First-principles data

| Compound | Symmetry | Theory | V/N [A^3/atom] |
|---|---|---|---|
| O4Ti3 | Fmmm | SevenNet-l3i5 (machine-learned potential) | 10.1 |
| Cu2GeSe2Te | Imm2 | r2SCAN | 23.2 |
| ordered BiSe0.75S1.25 | Cm | PET-OMAD-S+D3(BJ) (machine-learned potential) | 23.0 |
| Zr2Ti2CN3 | R3m | PBEsol | 10.8 |